{"compound": "AuSb2F12", "space_group": "P-1", "system": "neutral copper in an interstitial position, 30-atom host supercell", "method": "LDA", "DOS within ~0.4 eV of EF [states/eV per atom]": 0.211, "electron spin polarization in an energy window around EF [%]": -37.13, "M_tot per cell [μ_B]": 0.990, "largest atomic spin magnetic moment [μ_B]": 0.362}
{"compound": "HfPdCu", "space_group": "P4/mmm", "method": "PBEsol", "DOS within ~0.4 eV of EF [states/eV per atom]": 0.458, "shear modulus (VRH average) [GPa]": 59.31, "Young's modulus (Voigt–Reuss–Hill average) [GPa]": 159.3, "elastic tensor component C11 [GPa]": 199.1, "elastic tensor component C12 [GPa]": 162.6, "elastic tensor component C13 [GPa]": 124.4}
{"compound": "NaTi15Al8N8", "space_group": "P3m1", "method": "PBEsol", "DOS within ~0.4 eV of EF [states/eV per atom]": 0.434}
{"compound": "Ti9ZnIn2", "space_group": "P4/mmm", "method": "r2SCAN", "DOS within ~0.4 eV of EF [states/eV per atom]": 1.191}
{"compound": "Ti2CAs", "space_group": "P63/mmc", "system": "Al substituting for As, 12.5% Al", "method": "r2SCAN", "DOS within ~0.4 eV of EF [states/eV per atom]": 0.497}
{"compound": "Au8Cu7Mo", "space_group": "Cmmm", "system": "long dopant–dopant distance", "method": "r2SCAN", "DOS within ~0.4 eV of EF [states/eV per atom]": 0.407}
{"compound": "V2AlC MAX phase", "system": "iridium-on-vanadium substitution, on 1 of 16 sublattice sites", "method": "r2SCAN", "DOS within ~0.4 eV of EF [states/eV per atom]": 0.543}
{"compound": "rock salt InN", "space_group": "Fm-3m", "method": "PBEsol", "DOS within ~0.4 eV of EF [states/eV per atom]": 0.146, "shear modulus (VRH average) [GPa]": 104.7, "Young's modulus (Voigt–Reuss–Hill average) [GPa]": 262.9, "elastic tensor component C11 [GPa]": 287.8, "elastic tensor component C12 [GPa]": 124.7, "elastic tensor component C44 [GPa]": 123.8}
{"compound": "YCu3Al2", "space_group": "Cmmm", "system": "lutetium-on-yttrium substitution, on 1 of 6 sublattice sites", "method": "PBEsol", "DOS within ~0.4 eV of EF [states/eV per atom]": 0.394}
{"compound": "ZrMo3S7Cl", "space_group": "P1", "system": "close pair", "method": "rVV10", "DOS within ~0.4 eV of EF [states/eV per atom]": 0.202, "pair interaction energy (negative = attractive) [eV]": 0.379}
{"compound": "Y2FeAl4Ge2", "space_group": "I4/mmm", "system": "neutral germanium antisite on the aluminum site, 36-atom host supercell", "method": "HSE06", "DOS within ~0.4 eV of EF [states/eV per atom]": 0.262}
{"compound": "W2TiVO8", "space_group": "Imm2", "system": "neutral native oxygen interstitial, 36-atom host supercell", "method": "r2SCAN", "DOS within ~0.4 eV of EF [states/eV per atom]": 0.311, "electron spin polarization in an energy window around EF [%]": 13.36, "M_tot per cell [μ_B]": 6.606}